Calculated properties

According to r²SCAN molecular dynamics, one impact of a neutral 25 eV Ar atom on hydroxylated (-111) surface of monoclinic HfO2, with 2.3 terminal and 2.3 bridging OH per nm², after 4.6 OH per nm² have been exchanged for F (0° incidence (along the normal), aimed 0.1 Å from the top Hf atom, passing an F 0.6 Å above the top at 1.88 Å and an Hf 0.4 Å below the top at 0.10 Å, slab temperature 0 K, depths from the uppermost host atom, positive into the slab) (remark: the total energy wasn't well conserved; one trajectory, not a mean) has a ΔE_pot(t = 39.4 fs) of 2.90 eV, a ΔE_pot(t = 48.5 fs) of 3.18 eV, a ΔE_pot(t = 57.4 fs) of 4.16 eV, a ΔE_pot(t = 66.3 fs) of 5.01 eV, a ΔE_pot(t = 108.6 fs) of 9.66 eV and a ΔE_pot(t = 360.6 fs) of 6.17 eV.